We ran r2SCAN on YCu4Si2 (Cmmm) and found that its bulk resistivity times mean free path along the axis where the product is largest is 13.3 ×10⁻¹⁶ Ω m².
When C12H24MnN6O8 (P-1) is calculated with r2SCAN+rVV10, the Weiss temperature θW is -1.6 K.
We ran r2SCAN on PbTi(BO3)2 (R-3) and found that its first-neighbor distance r(B–O) is 1.37 angstrom, its first-neighbor distance r(Ti–O) is 1.96 angstrom and its first-neighbor distance r(Pb–O) is 2.59 angstrom.
When RhGeTe (P21/c) is calculated with r2SCAN shifted to the HSE06 gap, the static index of refraction (electronic only) is 4.56, the optical permittivity ε_opt is 20.8, the index of refraction at 589 nm is 4.82, the long-wavelength birefringence is 0.684, the double refraction for 589 nm light is 0.922 and the absorption threshold for vertical transitions at α = 1 μm⁻¹ is 1.03 eV.
We ran r2SCAN on BaNd2CoS5 (I4/mcm) and found that its average electron effective mass is 2.20 m_0.
We ran r2SCAN on PdPt5Cu4 (P4/mmm) and found that its mean interband ε″ (800–2500 nm) is 41.
When Ni(AsF6)2 (P-1) is calculated with r2SCAN+U+rVV10, the avg. Bader charge (Ni) is 1.57 e, the avg. Bader charge (As) is 3.26 e and the avg. Bader charge (F) is -0.67 e.
When Ag3MnI2F6 (C2/m) is calculated with r2SCAN+U, the bandgap calculated with spin–orbit coupling (SOC) is 0.00 eV.
We ran r2SCAN on HoAl3 (R-3m) and found that its volume is 19 A^3/atom.
We ran r2SCAN shifted to the HSE06 gap on Mg3PtO2(BO3)2 (C2/m) and found that its real part of the refractive index at 589 nm with the electric field 31° off the a axis is 1.91, its refractive index at 589 nm for light polarized along b is 2.00 and its 589 nm refractive index for polarization 32° off the c-axis is 2.02.
We ran r2SCAN on Pd7CuAs2 (I4/mmm) and found that its ωp is 4.68 eV, its RMS Fermi velocity is 5.85 ×10⁵ m/s, its electrical resistivity times electron MFP is 14.6 ×10⁻¹⁶ Ω m², its minimum plasma frequency is 4.22 eV, its max. plasma freq. is 5.48 eV and its ρλ product along the best axis is 11.1 ×10⁻¹⁶ Ω m².
When Ti2Fe3Ge (P63/mmc) is calculated with r2SCAN, the Ti 3d contribution to N(EF) in states per eV per Ti atom is 0.49, the Fe 3d contribution to N(EF) in states per eV per Fe atom is 0.27, the Ge 4s contribution to N(EF) in states per eV per Ge atom is 0.014 and the Ge 4p contribution to N(EF) in states per eV per Ge atom is 0.16.
When InP5 (Pmc21) is calculated with r2SCAN+rVV10, the hole effective mass along the a axis is 0.51 m_0, the c-axis hole effective mass is 0.78 m_0 and the hole effective mass along b is 1.5 m_0.
We ran r2SCAN on NbO2 (I41/a) and found that its computed direct band gap is 0.79 eV.
We ran r2SCAN+U on Li6NiO4 (Pmmn) and found that its magnetic moment per atom is 0.0 μ_B/atom.
When TiPt2Cu (I4/mmm) is calculated with r2SCAN (remark: metallic, and in good metals electrons carry most of the heat), the electron thermal conductivity ke at 300 K (WF law) is 74 W m-1 K-1, the bulk/shear modulus ratio is 2.40, the compressional wave velocity is 4.92 km s⁻¹, the transverse wave speed cT is 2.54 km s⁻¹, the Debye-averaged speed of sound is 2.85 km s⁻¹, the Debye temperature TD is 350 K and the amorphous limit of the lattice thermal conductivity is 0.95 W m-1 K-1.